First-principles data

Li₄MnV₃(PO₄)₄ [#6] was studied in r2SCAN+U shifted to the HSE06 gap, where its refractive index at 589 nm for light polarized along b equals 1.71, its refractive index (589 nm, 7° from c) equals 1.72 and its refractive index n for 589 nm light polarised nearly normal to the b–c plane equals 1.73. Within DFT-r2SCAN, Sr₂Ru₂Ga₃ [#12] is found to have an enthalpy of formation of -0.3 eV atom⁻¹.